Simulation summary

| Compound | Space group | Case | Functional | Remark | Result |
|---|---|---|---|---|---|
| HfSeH2 | R3m | (0001) in-plane biaxial strain of -0.75% | HSE06 | without LO-TO splitting | highest Γ-point phonon frequency 1453 cm⁻¹ |
| Rb2CdF2I2 | I4/mmm | (001) in-plane biaxial strain of -1% | SevenNet-0+D3(BJ) (machine-learned potential) | - | volume per atom 28.2 Å³ per atom |